Computed values

In₃GaSn₃ (#2) / r2SCAN / In 5s partial density of states at the Fermi level per eV per In atom: 0.094 / In 5p partial density of states at the Fermi level per eV per In atom: 0.35 / Ga 4s partial density of states at the Fermi level per eV per Ga atom: 0.086 / Ga 4p partial density of states at the Fermi level per eV per Ga atom: 0.36 / Sn 5s partial density of states at the Fermi level per eV per Sn atom: 0.060 / Sn 5p partial density of states at the Fermi level per eV per Sn atom: 0.42
CoGa₃ (#136) / r2SCAN / Co 3d partial density of states at the Fermi level per eV per Co atom: 0.38 / Ga 4s partial density of states at the Fermi level per eV per Ga atom: 0.021 / Ga 4p partial density of states at the Fermi level per eV per Ga atom: 0.11
double perovskite Ba₂LuIrO₆ / r2SCAN / Ba 5d partial density of states at the Fermi level per eV per Ba atom: 0.056 / Lu 5d partial density of states at the Fermi level per eV per Lu atom: 0.093 / Lu 4f partial density of states at the Fermi level per eV per Lu atom: 0.024 / Ir 5d partial density of states at the Fermi level per eV per Ir atom: 1.63 / O 2p partial density of states at the Fermi level per eV per O atom: 0.18
CsCl-type HfPd / r2SCAN / Hf 5d partial density of states at the Fermi level per eV per Hf atom: 1.13 / Pd 4d partial density of states at the Fermi level per eV per Pd atom: 0.28
Pr12Pt7In (I4/mcm) / r2SCAN / Pr 5d partial density of states at the Fermi level per eV per Pr atom: 0.91 / Pt 5d partial density of states at the Fermi level per eV per Pt atom: 0.12 / In 5s partial density of states at the Fermi level per eV per In atom: 0.025 / In 5p partial density of states at the Fermi level per eV per In atom: 0.52
ZrNbB4 (Immm) / r2SCAN / Zr 4d partial density of states at the Fermi level per eV per Zr atom: 0.31 / Nb 4d partial density of states at the Fermi level per eV per Nb atom: 0.77 / B 2p partial density of states at the Fermi level per eV per B atom: 0.082
Sr₂Au₃ZnSb₄ (#115) / r2SCAN+rVV10 / Sr 4d partial density of states at the Fermi level per eV per Sr atom: 0.11 / Au 5d partial density of states at the Fermi level per eV per Au atom: 0.063 / Zn 3d partial density of states at the Fermi level per eV per Zn atom: 0.004 / Sb 5s partial density of states at the Fermi level per eV per Sb atom: 0.032 / Sb 5p partial density of states at the Fermi level per eV per Sb atom: 0.26
VRhIr₂ (#63) / r2SCAN / V 3d partial density of states at the Fermi level per eV per V atom: 0.31 / Rh 4d partial density of states at the Fermi level per eV per Rh atom: 0.34 / Ir 5d partial density of states at the Fermi level per eV per Ir atom: 0.39
Ta₇P₄ (#12) / r2SCAN / Ta 5d partial density of states at the Fermi level per eV per Ta atom: 0.63 / P 3p partial density of states at the Fermi level per eV per P atom: 0.088
Ca₂MgIn₉ (#123) / r2SCAN / Ca 3d partial density of states at the Fermi level per eV per Ca atom: 0.39 / In 5s partial density of states at the Fermi level per eV per In atom: 0.11 / In 5p partial density of states at the Fermi level per eV per In atom: 0.34
Ti4Mo3Cu (Pmmm) / r2SCAN / Ti 3d partial density of states at the Fermi level per eV per Ti atom: 0.86 / Mo 4d partial density of states at the Fermi level per eV per Mo atom: 1.02 / Cu 3d partial density of states at the Fermi level per eV per Cu atom: 0.13
Hf2TaRu5Si2 (P4/mbm) / r2SCAN / Hf 5d partial density of states at the Fermi level per eV per Hf atom: 0.21 / Ta 5d partial density of states at the Fermi level per eV per Ta atom: 0.17 / Ru 4d partial density of states at the Fermi level per eV per Ru atom: 0.47 / Si 3p partial density of states at the Fermi level per eV per Si atom: 0.080